{"compound": "Au3GaSn", "space_group": "P21/m", "method": "r2SCAN", "volume [Å³/atom]": 20.3}
{"compound": "ordered ScInTe0.75Se1.25", "space_group": "Cm", "method": "MACE-MPA-0 (machine-learned potential)", "volume [Å³/atom]": 28.0}
{"compound": "Cr1 Cu4 Fe1 Se8 Si2", "space_group": "Amm2", "method": "r2SCAN", "volume [Å³/atom]": 21.3}
{"compound": "V2TaNbO8", "space_group": "Immm", "method": "PBEsol", "volume [Å³/atom]": 10.8}
{"compound": "Fe4Co3", "space_group": "I4/mmm", "method": "EAM (force field)", "volume [Å³/atom]": 11.4}
{"compound": "Pb2FeTaO6", "space_group": "I4/m", "method": "PBEsol", "remark": "not the ground state", "volume [Å³/atom]": 12.6}
{"compound": "Fe4 Mn3", "space_group": "C2/m", "method": "PBEsol", "volume [Å³/atom]": 10.7}
{"compound": "O2 S1 Se3 Sn4 Te2", "space_group": "Pm", "method": "r²SCAN+rVV10", "volume [Å³/atom]": 26.3}
{"compound": "ordered CrTi2Ta0.5Nb0.5N4", "space_group": "C2/m", "method": "r2SCAN", "volume [Å³/atom]": 9.7}
{"compound": "As8 Be2 Cd2 Pb1 Sn3", "space_group": "C2", "method": "PBEsol", "volume [Å³/atom]": 25.1}
{"compound": "Ag2 Pd1 Pt1 Rh2", "space_group": "C2/m", "method": "r²SCAN+rVV10", "volume [Å³/atom]": 15.0}
{"compound": "L10 CoNi", "method": "PBEsol", "volume [Å³/atom]": 10.4}